Computed values

| Compound | Space group | Case | Functional | Remark | Result | observed |
|---|---|---|---|---|---|---|
| w-aluminium nitride | - | Mg-for-Al substitution, net spin 1 μB at charge 0 and 0 μB at charge -1 | hybrid DFT (HSE06) | - | transition level ε(-/0) measured from the VBM 0.67 eV; transition level ε(-/0) measured down from the CBM 4.93 eV | AlN (P63mc): defect level above the valence band 630 meV (for Mg, acceptor, activation energy), defect level above the valence band 530 meV (for Mg, acceptor) |
| monoclinic Hf₀.₅Zr₀.₅O₂, space group P21/c, doped with gadolinium (12.5% of cation sites) and containing 3.12% compensating oxygen vacancies | - | clamped to the polar phase's (111) plane at +2% biaxial strain, in its own lowest orientation, one quasi-random Hf14Zr14Gd4O62 cell | r²SCAN+rVV10 | not checked against measurements; the polar phase is strongly distorted | film energy relative to the polar orthorhombic phase (Pca2_1) film 12.5 meV per formula unit | - |
| Si(100)-(2×1) with two Cl atoms per dimer, one at each end | - | C atom (in CH4Al; bonded to 3 H and Al) of reacted AlHMe2 (split into CH4AlCl (with Cl from the slab, on Cl) and CH3 (on Si)), coverage 0.85 per nm² | PBEsol ΔSCF on r²SCAN+rVV10 geometries | its lab check passed, but had no case like this; other products may be lower | C 1s core-level binding energy (CLBE, from the surface's pre-adsorption vacuum level, aligned to one measured peak) 288.48 eV | - |
| breaking of the Si-N bond by HF₂⁻(aq) in SiN_x modeled as the cluster SiF₃-N(SiH₃)₂ | - | no further explicit waters, etchant at 1 mol/L, associative path | ωB97M-V/C-PCM//B3LYP-D4 | this method missed its lab check; no saddle was found, so a constrained structure stands in for it; in ωB97M-V/SMD it lies below a neighboring minimum, so is no barrier from that side; with so few waters the separated reactants lie too high, so the etchant seems too reactive | free energy of the Si–F bond-forming transition state TS1 relative to the isolated reactants at 25 °C 27.1 kJ mol⁻¹ | - |
| isolated Co adatom at the A-type step (square microfacet) of Re(0001) | - | - | DFT-PBEsol | the same calculation in r2SCAN+rVV10 missed its lab check on metal adatoms; functionals disagree on its spin | adatom adsorption energy at the lower step edge, referenced to the isolated atom (negative if bound) -6.068 eV | - |
| C | Fd-3m | Ag on C's site, charge -1, spin 1, about C3v symmetry, nucleus: C with 4 C at 1.50 to 1.57 Å, 2.56 Å from the atom with the most spin, mean of 6 alike | hybrid DFT (HSE06) | - | principal ¹³C hyperfine coupling constant of smallest magnitude -6.44 MHz; intermediate-magnitude principal value of the ¹³C hyperfine tensor -7.62 MHz; largest-magnitude principal value of the ¹³C hyperfine tensor -8.65 MHz; core spin-polarisation contribution to the ¹³C Fermi contact term 0.82 MHz | - |
| heavily doped SiGe (F-43m) with 3.12% substitution of Si by Mg ([Mg] = 7.3×10²⁰ cm⁻³) | - | ordered alloy, periodic array of neutral dopants, at the undoped r2SCAN lattice, no spin-orbit coupling | TASK on r²SCAN geometries | not checked against measurements | Fermi energy measured down from the top of the valence band in the dopant-free host with as many holes and a uniform neutralizing background 0.498 eV | - |
| baddeleyite-type hafnium(IV) oxide | - | complex of a La-for-Hf substitution and a Nb-for-Hf substitution, charge +1, spin 1/2, about C1 symmetry, nucleus: Hf with 7 O at 2.02 to 2.50 Å, 2.5 Å from the atom with the most spin | hybrid DFT (HSE06) | the isotropic part lacks core polarization | A_iso(¹⁷⁷Hf) -21.7 MHz; axial part (A∥ − A_iso)/2 of the ¹⁷⁷Hf hyperfine tensor -0.94 MHz | - |
| reaction SiF₃(Ge(SiH₃)₃) + H₂O₂ ⟶ SiF₃(OGe(SiH₃)₃) + H₂O (aqueous) | - | undissociated molecules at 1 mol/L in pure water, no explicit solvent | DLPNO-CCSD(T)/CBS//B3LYP-D4 plus ωB97M-V/SMD solvation | checked against only a few measurements | Gibbs free energy change for the reaction at 25 °C -451.2 kJ mol⁻¹ | - |
| alpha-Al2O3 | R-3c | Pd on Al's site, charge -2, spin 1/2, about C1 symmetry, nucleus: O with 3 Al at 1.77 to 1.86 Å and 1 Pd at 2.10 Å, 2.1 Å from the atom with the most spin | hybrid DFT (HSE06) | the sign means little, as η is near 1 | ¹⁷O NQCC 1.90 MHz; quadrupolar asymmetry parameter ηQ 0.98 | - |
| F on O's site in amorphous In-Zn oxide (In:Zn = 5:1) | - | mean over sites | HISS + transition-state theory with r²SCAN prefactors | a learned potential made the glass; not checked against measurements; a lower hop is often missed; one hop doesn't show how mobile it is | log10 of the lowest-barrier hop rate per second, charge +1, F moving to another site, at 100 °C -9.0; log10 of the lowest-barrier hop rate per second, charge +1, F moving to another site, at 250 °C -2.8; log10 of the lowest-barrier hop rate per second, charge +1, F moving to another site, at 400 °C 0.6 | - |
| clean rutile TiO₂(110) slab | - | ordered monolayer of the carboxylic acid C12H22O2 (R-COOH → RCOO* + H*, R = undec-10-enyl, H* on a surface anion), 2.61 molecules per nm², 1 per cell | rev-vdW-DF2 | this kind of calculation missed its lab check; sensitive to the slab's thickness; such tilts were far too large | angle between the chain axis and the surface normal 64 deg | - |
| reaction Si2H6* → 2 SiH3* on Si-terminated PtSi(011) (axes b < a < c) precovered with 3.8 CH3 per nm² | - | 1.58 nm² cell | harmonic transition-state theory on optB88-vdW//rev-vdW-DF2 | the same calculation in rev-vdW-DF2 missed its lab check on clean surfaces' barriers | log10 k_fwd (s⁻¹) at 200 °C 4.1; log10 k_fwd (s⁻¹) at 300 °C 5.4; log10 k_fwd (s⁻¹) at 400 °C 6.3; lg(k_rev/s⁻¹) at 300 °C, site-normalised, unit coverages -5.6; log10 of the reactive sticking coefficient at 300 °C, neglecting site blocking by the layer -5.1 | - |
| monoclinic gallium sesquioxide | - | complex of a C-for-O substitution and a Ti-for-Ga substitution, charge +1, on the O site with 3 Ga at 1.84 to 1.94 Å and the Ga site with 6 O at 1.94 to 2.07 Å, atom: C with 1 O at 1.56 Å, 2 Ga at 1.96 to 1.97 Å and 1 Ti at 2.04 Å, part of the defect | r²SCAN ΔSCF | such values missed their lab check | C 1s BE shift due to initial-state effects, relative to the C_i defect at q = +4 -6.99 eV | - |
| zircon-type hafnium(IV) silicate | - | complex of a F-for-O substitution and an Y-for-Hf substitution, charge +1, spin 1/2, about Cs symmetry, nucleus: Y with 7 O at 2.16 to 2.45 Å and 1 F at 2.30 Å, part of the defect, 2.45 Å from the atom with the most spin | hybrid DFT (HSE06) | the isotropic part lacks core polarization | isotropic HFCC of ⁸⁹Y 3.03 MHz; ⁸⁹Y uniaxial hyperfine constant (A∥ − a_iso)/2 0.07 MHz | - |
| cubic hafnium(III) nitride | Fm3̄m | free-standing 0.65 nm thick (111) film, 5 atomic layers, both faces Hf-terminated, 300 K, current along [10-1] | RPBE on rescaled r²SCAN geometries | not checked against measurements; very sensitive to the Fermi level | ballistic conductance per unit width for a Fermi level shift of -0.2 eV 9.93 G₀/nm; ballistic conductance per unit width for a Fermi level shift of -0.1 eV 8.23 G₀/nm; ballistic conductance per unit width for a Fermi level shift of +0.1 eV 3.94 G₀/nm; ballistic conductance per unit width for a Fermi level shift of +0.2 eV 4.05 G₀/nm | - |
| BAs | F-43m | under a constant hydrostatic pressure of 8 GPa, in shear on (111) along [11-2], other stresses relaxed, stress and strain counted from the hydrostatic state | DFT-PBEsol | not checked against measurements; another distortion may set in much earlier | theoretical shear strength at the first true-stress peak 18.6 GPa; γ_eng at τ_peak 45.5 % | - |
| amorphous indium gallium oxide with an atomic In:Ga ratio of 1:1 | - | O atom (bonded to 3 Ga; 2.63 Å from the defect) at an O vacancy with one H 2.4 Å away (charge -1; as H on metal; the missing O was bonded to 1 In and 2 Ga; the metals nearest to the vacant site are Ga at 1.3 Å, In at 1.9 Å, Ga at 2.2 Å, Ga at 3.6 Å and In at 3.6 Å) | DFT (r2SCAN) | not checked against measurements; a learned potential made the glass; metals trap two of the electrons, and in HSE06 such forms are almost never as stable as charge +1; without the cell's charged background, about 0.2 eV higher per unit of positive charge; with the core hole its sign may differ | O 1s XPS binding energy shift (initial-state approximation) referenced to the mean of all O sites in the defect-free film 0.38 eV; initial-state contribution to the O 1s binding energy shift, referenced to the same atom with no defect present 0.42 eV | - |
| In replacing Hf near the interface of an amorphous HfO₂ layer on amorphous InGa₃Zn₂O₈ | - | 0.4 Å into the amorphous HfO2 from interface 1, at a site bonded to 6 O | DFT (r2SCAN) | one site in one model; shallow levels aren't counted | stable charge state at the VBM of amorphous InGa₃Zn₂O₈ 1 e; stable charge state at the CBM of amorphous InGa₃Zn₂O₈ -1 e | - |
| TaN | P-6m2 | Cl migration by the interstitial mechanism, at rest Cl takes a site of N and pushes that atom out, in the fastest direction, along [001] | PBEsol + harmonic transition-state theory on rescaled r²SCAN geometries and vibrations | not checked against measurements; the small cell strains the interstitial, raising its energy; the small cell strains the saddle, raising its energy; a lower path may have been missed; most of the impurity would be trapped at vacancies, so a measured diffusivity would be lower; reaching this path from the most stable site may cost more | log₁₀ D (D in m²/s) at 100 °C -54.7; log₁₀ D (D in m²/s) at 400 °C -33.4; log₁₀ D (D in m²/s) at 800 °C -23.5; activation energy for diffusion from the Arrhenius slope at 400 °C 3.55 eV; log10 of the diffusion pre-exponential factor D0 (m²/s) at 400 °C -6.8 | - |
| gas-phase protolysis Ti(N(CH3)2)2Cl2 + CH3OH → Ti(N(CH3)2)(CH3O)Cl2 + HN(CH3)2 | - | - | ωB97X-D3(BJ) | - | new Ti–O bond length in the first product 1.74 Å; MBO of the newly formed Ti–O bond in product 1 1.07; q_Ti (Hirshfeld, product 1) 0.49 e; newly formed H–N bond distance in product 2 1.01 Å; Mayer bond order of the second product's new hydrogen–nitrogen bond 0.98 | - |
| H-abstraction step Mo((CH₃)₃CN)2(N(CH₃)₂)2* → Mo(CH₃C(CH₂)(CH₃)N)((CH₃)₃CN)(N(CH₃)₂)2* + H* on Mo(110) with a CO precoverage of 4.6 per nm² | - | 1.75 nm² cell | harmonic transition-state theory on r²SCAN+rVV10//rev-vdW-DF2 | the same calculation in rev-vdW-DF2 missed its lab check on clean surfaces' barriers; may be too fast, as any rise to the separated fragments isn't counted | log10 k_fwd (s⁻¹) at 200 °C 6.8; log10 k_fwd (s⁻¹) at 300 °C 7.8; log10 k_fwd (s⁻¹) at 400 °C 8.6 | - |
| near-interfacial H_i defect in the Al₂O₃-on-4H-SiC(0001) structure | - | 0.4 Å into the amorphous Al2O3 from interface 2, the C face, (000-1), of 4H-SiC against Al2O3, bonded to 1 C at charge +1, bonded to 1 C at charge -1 | TASK | one site in one model; a metastable level in HSE06; the H stays a proton, with its electrons on the stack's own atoms; the same calculation in HSE06 missed its lab check | Et − Ev (+1/0), 4H-SiC 1.84 eV | - |
| diamond-cubic Ge | Fd-3m | N on Ge's site next to interstitial O, at the measured lattice, charge 0, spin 1/2, about C1 symmetry, nucleus: Ge with 3 Ge at 2.45 Å, with the most spin | hybrid DFT (HSE06) | the isotropic part lacks core polarization | principal HFCC A(⁷³Ge), smallest in magnitude -166 MHz; principal HFCC A(⁷³Ge), intermediate in magnitude -166 MHz; principal component of A(⁷³Ge) with the largest absolute value -234 MHz | - |